Simulation summary

Formula; Symmetry; System; Method; Remark; Result; observed
Zn4YMg3; No. 123; -; DFT (PBEsol); -; mean atomic volume 18.3 Å3/atom; -
PbHf3O8; No. 71; -; r2SCAN meta-GGA; without LO-TO splitting; highest-frequency Γ mode without LO–TO splitting 770 cm^-1; -
Sn3Sb2; No. 164; -; SCAN; -; calculated band gap E_g 0.00 eV; Sn3Sb2 (phase not stated): band gap 0 eV (a metal, no gap)
IrLaCa2Sr; No. 123; -; vdW-DF; -; density of states within about 0.2 eV of the Fermi energy 0.682 states/eV per atom; -
HgSn2Pb2S5; No. 8; under biaxial strain of +1.5% in the (010) plane; HSE06 hybrid DFT; -; "calculated min. direct gap 1.082 eV; strain energy 3.099 meV atom⁻¹; mean in-plane stress (negative in compression) 1.235 GPa"; -
AlMn2Ge; No. 107; -1% strain applied along the [110] axis; DFT (PBEsol); without LO-TO splitting; highest-frequency Γ mode without LO–TO splitting 433 cm^-1; -
CdLi2Br4; No. 111; -; r2SCAN meta-GGA; -; hole effective mass (harmonic mean over directions) 1.289 m_0; -
AlWO4; No. 12; +3% shear deformation between [100] and [010]; PET-MAD-S 1.6+D3(BJ) (machine-learned potential); -; "strain energy 4.207 meV atom⁻¹; stress in shear 4.619 GPa"; -
Sn8AuAg; No. 21; under biaxial strain of -2% in the (100) plane; r2SCAN meta-GGA; without LO-TO splitting; highest-frequency Γ mode without LO–TO splitting 141 cm^-1; -
In3Rh2; No. 164; pressurized to 16 GPa; r2SCAN+rVV10; -; density of states within about 0.2 eV of the Fermi energy 0.548 states/eV per atom; -
ZnMg3Se4; No. 215; -; r2SCAN meta-GGA; -; calculated min. direct gap 2.802 eV; -
BaSi2; No. 191; -; DFT-LDA; -; "density of states within about 0.2 eV of the Fermi energy 0.576 states/eV per atom; average v_F 5.677 10⁵ m/s"; -
Pb2AlNbO6; I4/m; -; HSE06 hybrid DFT; -; heat of formation -2.16 eV/atom; -
C49 HfSi2; No. 63; -; MACE-MPA-0 (machine-learned potential); without LO-TO splitting; highest-frequency Γ mode without LO–TO splitting 393 cm^-1; -
PbHgSSe; No. 186; -; HSE06 hybrid DFT; -; "ρ 6.658 g cm⁻³; average nearest-neighbor distance ⟨d_NN⟩ 2.684 angstrom; cell parameter a 4.227 angstrom; unit-cell edge length c 16.72 angstrom; average nearest-neighbor distance at the 4-coordinate Pb site 2.979 angstrom"; -
PbAl2Fe3; No. 164; -; PET-OMat-S (machine-learned potential); -; mean atomic volume 13.6 Å3/atom; -